Simulation summary

BaPd2As2 in C2/m (at 3 GPa) was studied in DFT (PBEsol), where its enthalpy difference with respect to the I4/mmm structure equals -27.28 meV atom⁻¹.
indium monosulfide (InS) in No. 225 (P = 1.5 GPa) was studied in MACE-MPA-0 (machine-learned potential), where its enthalpy difference with respect to the I4/mmm structure equals 69.65 meV atom⁻¹.
Within HSE06+D3(BJ), mercurous iodide (HgI) in No. 186 (P = 0.5 GPa) (remark: doubtful: it includes the strain energy of another functional's geometry) is found to have an enthalpy difference with respect to the I4/mmm structure of 373.7 meV atom⁻¹.
oxygen (O) in No. 139 (P = 4 GPa, initial symmetry Fmmm) was studied in PET-MAD-S 1.6 (machine-learned potential) (remark: doubtful: it includes the strain energy of another functional's geometry), where its enthalpy difference with respect to the I4/mmm structure equals -0.010 meV atom⁻¹.